First-principles data

We ran optB88-vdW//r²SCAN+rVV10 on the reaction Mo(NMe2)4 → C8H23MoN4* + H* (by C-H scission, on the surface's metal atoms; Mo(NMe2)4 = tetrakis(dimethylamido)molybdenum) at a full inhibitor layer of aniline (bound by aniline → C6H6N* + ½ H2; 4.5 per nm²) on clean TiN(100) surface (in-plane cell area 1.78 nm²) (remark: not checked against measurements; from a constrained structure, not a true saddle; the inhibitors move aside, over an unknown barrier) and found that its ΔETS (vs. separated reactants) is 3.48 eV and its shift of the transition-state energy by the inhibitor, inhibited less uninhibited surface, each at its best site is 6.15 eV.
We ran r²SCAN on r²SCAN+rVV10 geometries on the reaction Si-O + H2 → Si-H + H-O of one molecule with one Si-O bond in a-SiO2 (site selected as typical, Si–O distance 1.62 Å, first shell of 4 O for the attacked Si and 2 Si for the leaving O, Si–O–Si = 139°) (remark: barely checked against measurements; a learned potential made the glass; probably about 0.2 eV too low, to judge by coupled cluster on molecules; the highest of 2 saddles) and found that its saddle-point energy (isolated molecule + pristine glass taken as zero) is 2.83 eV and its transition-state energy above the molecule's lowest state beside the bond is 2.78 eV.
We ran r²SCAN+rVV10 on the reaction HfCp(NMe2)3 → C11H22HfN3* + H* (by C-H scission; HfCp(NMe2)3 = (cyclopentadienyl)tris(dimethylamido)hafnium) at a full inhibitor layer of 3-hexyne (bound by hexyne → C6H9* + ½ H2; 2.7 per nm²), less one molecule per cell, on bare Cu(111) surface (in-plane cell area 1.48 nm²) (remark: not checked against measurements; an unconfirmed saddle; the inhibitors move aside, over an unknown barrier) and found that its ΔETS (vs. separated reactants) is 0.08 eV, its barrier height measured from the adsorbed state is 1.08 eV and its shift of the transition-state energy by the inhibitor, inhibited less uninhibited surface, each at its best site is 0.73 eV.
We ran optB88-vdW//r²SCAN+rVV10 on the reaction MoCl5 → MoCl4* + Cl* at a full inhibitor layer of benzenethiol (bound by PhSH → C6H5* + S* + ½ H2; 2.0 per nm²), less one molecule per cell, on bare W(110) surface (in-plane cell area 1.48 nm²) (remark: not checked against measurements; from a constrained structure, not a true saddle) and found that its ΔETS (vs. separated reactants) is -5.14 eV and its shift of the transition-state energy by the inhibitor, inhibited less uninhibited surface, each at its best site is 0.85 eV.
We ran optB88-vdW//r²SCAN+rVV10 on the reaction Hf(OtBu)4 → Hf(OtBu)3* + OtBu* (Hf(OtBu)4 = tetrakis(tert-butoxo)hafnium) at a full inhibitor layer of acetic acid (bound by AcOH → C2H3O2* + ½ H2; 7.6 per nm²), less one molecule per cell, on bare Ru(0001) surface (in-plane cell area 1.57 nm²) (remark: not checked against measurements; from a constrained structure, not a true saddle) and found that its ΔETS (vs. separated reactants) is 2.88 eV, its barrier height measured from the adsorbed state is 3.89 eV and its shift of the transition-state energy by the inhibitor, inhibited less uninhibited surface, each at its best site is 4.80 eV.
We ran r²SCAN on r²SCAN+rVV10 geometries on the reaction Si-C + HF → Si-F + H-C of one molecule with one Si-C bond in OSG (SiCOH) with a Si-CH2-Si to Si-O-Si ratio of 1:3 (Si32C16O48H32 cell) (one bond chosen for a low TS, 1.85 Å long, coordination 2 O + 2 C at the attacked Si and 2 H + 2 Si at the leaving C, angles to the bond at that C 107°, 108°, 120°) (remark: barely checked against measurements; the glass is a bond-switching model; probably about 0.2 eV too low, to judge by coupled cluster on molecules) and found that its saddle-point energy (isolated molecule + pristine glass taken as zero) is 1.19 eV and its transition-state energy above the molecule's lowest state beside the bond is 1.60 eV.
We ran rev-vdW-DF2//r²SCAN+rVV10 on the reaction MoO2Br2 → MoO2Br2* (in which the surface's Si-N bond parts) at a full inhibitor layer of acetic acid (bound by AcOH + NH2* → C2H3O2* + NH3; 4.3 per nm²), less one molecule per cell, on amorphous Si3N4 with surface densities of 4.3 NH2 and 4.3 NH per nm² (in-plane cell area 1.16 nm²) (remark: not checked against measurements; its edge-sharing tetrahedra may be unusually reactive; one patch of a glass that a learned potential made; the slab has a lower form) and found that its ΔETS (vs. separated reactants) is -0.08 eV, its barrier height measured from the adsorbed state is 0.99 eV, its shift of the transition-state energy by the inhibitor, inhibited less uninhibited surface, each at its best site is 0.08 eV and its reaction energy from the separated reactants to the adsorbed products is -1.00 eV.
When the reaction O-H* + HfI4 → O-HfI3* + HI at a full inhibitor layer of butylphosphonic acid (bound by BuPO3H2 + OH* → PC4H10O3* + H2O; 3.3 per nm²) on OH-terminated amorphous HfO2 (6.7 OH nm⁻²) (in-plane cell area 1.19 nm²) is calculated with rev-vdW-DF2//r²SCAN+rVV10 (remark: not checked against measurements; from a constrained structure, not a true saddle; one patch of a glass that a learned potential made; the true top may be higher), the ΔETS (vs. separated reactants) is 0.89 eV, the barrier height measured from the adsorbed state is 1.42 eV and the shift of the transition-state energy by the inhibitor, inhibited less uninhibited surface, each at its best site is 2.61 eV.
We ran r²SCAN+rVV10 on the reaction O-H* + MoO2Cl2 → O-MoO2Cl* + HCl at a full inhibitor layer of acetylacetone (enol) (bound by Hacac + OH* → C5H7O2* + H2O; 2.0 per nm²), less one molecule per cell, on OH-terminated amorphous TiO2 (4.1 OH nm⁻²) (in-plane cell area 1.46 nm²) (remark: not checked against measurements; from a constrained structure, not a true saddle; one patch of a glass that a learned potential made) and found that its ΔETS (vs. separated reactants) is -0.41 eV, its barrier height measured from the adsorbed state is 0.72 eV and its shift of the transition-state energy by the inhibitor, inhibited less uninhibited surface, each at its best site is 0.46 eV.
We ran r²SCAN on r²SCAN+rVV10 geometries on the reaction Si-H + CH3OH → Si-OCH3 + H2 of one molecule with one Si-H bond in a-SiN:H with 20 at.% H (Si44N62H26 model) (one typical site, r(Si–H) = 1.48 Å, CN of attacked Si = 1 H + 3 N, CN of leaving H = 1 Si) (remark: barely checked against measurements; the glass is a bond-switching model; probably about 0.2 eV too low, to judge by coupled cluster on molecules) and found that its saddle-point energy (isolated molecule + pristine glass taken as zero) is 2.49 eV and its transition-state energy above the molecule's lowest state beside the bond is 2.04 eV.
We ran rev-vdW-DF2//r²SCAN+rVV10 on the reaction O-[C4H12NSi]* + MoCl5 → O-MoCl4* + [C4H12NSi]Cl at a full inhibitor layer of bis(dimethylamino)dimethylsilane (bound by SiMe2(NMe2)2 + H* → SiC4H12N* + C2H7N; 3.1 per nm²), less one molecule per cell, on OH-terminated amorphous Ta2O5 (4.7 OH nm⁻²) (in-plane cell area 1.27 nm²) (remark: not checked against measurements; an unconfirmed saddle; one patch of a glass that a learned potential made; other bonds change too; the slab has a lower form) and found that its ΔETS (vs. separated reactants) is 0.79 eV.
When the reaction Si-H + H2 → Si-H + H2 of one molecule with one Si-H bond in hydrogenated amorphous silicon (a-Si:H) containing 10% hydrogen (H12Si108 supercell) (at a 1.5 Å bond chosen as representative, where the Si under attack has one H neighbor at 1.50 Å and three Si at 2.33, 2.35 and 2.48 Å, and the leaving H is bound to 1 Si) is calculated with r²SCAN+rVV10 (remark: barely checked against measurements; a learned potential made the glass; other bonds change too; some cells of the glass have a lower form; probably about 0.2 eV too low, to judge by coupled cluster on molecules), the saddle-point energy (isolated molecule + pristine glass taken as zero) is 2.38 eV.
When the reaction O-H* + Ru(tmm)(CO)3 → O-Ru(CO)3(tmm·H)* (Ru(tmm)(CO)3 = tricarbonyl(trimethylenemethane)ruthenium) at a full inhibitor layer of butylphosphonic acid (bound by BuPO3H2 + OH* → PC4H10O3* + H2O; 4.5 per nm²) on hydroxylated m-ZrO2(-111) with 4.5 bridging OH/nm² (in-plane cell area 1.33 nm²) is calculated with r²SCAN+rVV10 (remark: not checked against measurements; a structure isn't fully relaxed; from a constrained structure, not a true saddle; other bonds change too; the reference layer relaxed to a lower form), the ΔETS (vs. separated reactants) is 6.62 eV, the barrier height measured from the adsorbed state is 7.23 eV and the shift of the transition-state energy by the inhibitor, inhibited less uninhibited surface, each at its best site is 6.40 eV.
We ran optB88-vdW//r²SCAN+rVV10 on the reaction Mo(CO)6 → Mo(CO)5* + CO* at a full inhibitor layer of butylphosphonic acid (bound by BuPO3H2 → PC4H10O3* + ½ H2; 5.9 per nm²) on bare Mo(110) surface (in-plane cell area 1.54 nm²) (remark: not checked against measurements; a surface atom is drawn up, over an unknown barrier; from a constrained structure, not a true saddle; the inhibitors move aside, over an unknown barrier) and found that its ΔETS (vs. separated reactants) is 7.04 eV and its shift of the transition-state energy by the inhibitor, inhibited less uninhibited surface, each at its best site is 11.36 eV.
We ran HSE06-D3(BJ)//r²SCAN+rVV10 on the reaction NH3(g) → NH2* + H* (dissociative adsorption; NH2 goes to the Ga atom and H to the N atom) at two bonded surface atoms (bare Ga and bare N) on clean GaN(10-10) surface with one substitutional aluminum atom at the nearest like top-layer site not directly bonded to the reacting site (in-plane supercell area 1.32 nm²) (remark: r2SCAN+rVV10 missed its lab check on barriers; a higher saddle may lie on the way) and found that its relative energy of the transition state (zero = separated reactants) is -0.80 eV and its reverse activation energy is 1.35 eV.
We ran r²SCAN+rVV10 on the reaction MoO2Cl2 → MoO2Cl* + Cl* on bare Pt(111) surface (in-plane cell area 1.07 nm²) (remark: this method missed its lab check on barriers; a higher saddle may lie on the way; a lower path may exist; its electronic state is in doubt) and found that its ΔETS (vs. separated reactants) is -1.59 eV.
When the reaction Si-N + HCl → Si-Cl + H-N of one molecule with one Si-N bond in amorphous SiOCN with 11% H (modelled as Si40O40N18C10H14) (at one 1.74 Å bond picked as typical, with the attacked Si bonded to 3 O and 1 N, and the leaving N to 1 H and 2 Si at angles of 107° and 139° to the bond) is calculated with r²SCAN on r²SCAN+rVV10 geometries (remark: barely checked against measurements; the glass is a bond-switching model; probably about 0.2 eV too low, to judge by coupled cluster on molecules; the attacked bond doesn't fully break), the saddle-point energy (isolated molecule + pristine glass taken as zero) is 1.74 eV and the transition-state energy above the molecule's lowest state beside the bond is 1.97 eV.
We ran rev-vdW-DF2 on r²SCAN+rVV10 geometries on the reaction Se-Se + HF → Se-F + H-Se of one molecule with one Se-Se bond in a-GeSe2 (lowest value found among bonds of this type) (remark: barely checked against measurements; a learned potential made the glass; probably about 0.2 eV too low, to judge by coupled cluster on molecules) and found that its saddle-point energy (isolated molecule + pristine glass taken as zero) is 0.81 eV.
We ran PBE0-D3(BJ) on r²SCAN+rVV10 geometries on the reaction Si-O + H2O → Si-OH + H-O of one molecule with one Si-O bond in a-CaMgSi2O6 (arithmetic mean across 3 typical bonds) (remark: barely checked against measurements; a learned potential made the glass; probably about 0.2 eV too low, to judge by coupled cluster on molecules; the search is unsure in glasses with a metal; at some sites the attacked bond doesn't fully break; at some sites a higher saddle may lie on the way; at some sites it includes a lasting rearrangement of the glass) and found that its saddle-point energy (isolated molecule + pristine glass taken as zero) is 1.22 eV.
We ran rev-vdW-DF2 on r²SCAN+rVV10 geometries on the reaction Hf-O + NH3 → Hf-NH2 + H-O of one molecule with one Hf-O bond in amorphous HfSiO4 (at one 1.93 Å bond picked for a low transition state, with the attacked Hf bonded to 6 O, and the leaving O to 2 Hf at an angle of 144° to the bond) (remark: barely checked against measurements; a learned potential made the glass; other bonds change too; probably about 0.2 eV too low, to judge by coupled cluster on molecules; the search is unsure in glasses with a metal; the attacked bond doesn't fully break) and found that its saddle-point energy (isolated molecule + pristine glass taken as zero) is -0.14 eV.
When the reaction Ru(cymene)(chd) → Ru(cymene)* + chd (Ru(cymene)(chd) = (1,3-cyclohexadiene)(p-cymene)ruthenium) on AlN(0001), with NH2 on three in four of the top Al atoms and NH3 on the rest (1.00 nm² cell) is calculated with HSE06-D3(BJ)//r²SCAN+rVV10 (remark: r2SCAN+rVV10 missed its lab check on barriers; a lower path may exist; from a constrained structure, not a true saddle; the polar slab has an unscreened field), the ΔETS (vs. separated reactants) is 2.17 eV.
When the reaction Si-H* + Hf(NMe2)4 → Si-Hf(NMe2)3* + HNMe2 (Hf(NMe2)4 = tetrakis(dimethylamido)hafnium) at a full inhibitor layer of butylphosphonic acid (bound by BuPO3H2 + H* → PC4H10O3* + H2; 5.1 per nm²), less one molecule per cell, on silicon (100) surface, 2×1 dimer reconstruction, with one hydrogen atom on each dimer atom (in-plane cell area 1.18 nm²) is calculated with optB88-vdW//r²SCAN+rVV10 (remark: not checked against measurements; a structure isn't fully relaxed; a surface atom is drawn up, over an unknown barrier; from a constrained structure, not a true saddle; its electronic state is in doubt; other bonds change too), the ΔETS (vs. separated reactants) is 5.78 eV and the barrier height measured from the adsorbed state is 6.75 eV.